Within DFT (PBEsol), CsCdBr3 (P63/mmc) (+1.8% shear strain between [11-20] and [1-100]) (remark: without LO-TO splitting) is found to have a highest Γ-point phonon frequency of 183 cm⁻¹. GaInPSb (Pmm2) (same cell size and shape as InGaAsSb) was studied in HSE06+D3(BJ) (remark: doubtful: the step to a band edge, which was taken from another method's bands, may not hold here), where its calculated band gap Eg equals 0.0 eV. CoMnO7P2 (C2) was studied in PBE+U, where its formation energy from the elements equals -2.4 eV atom⁻¹. Se3W (Pm-3m) was studied in DFT (PBE), where its DOS near EF (about ±0.2 eV) equals 0.719 states/eV per atom and its Fermi-surface average of vF equals 5.646 10⁵ m/s.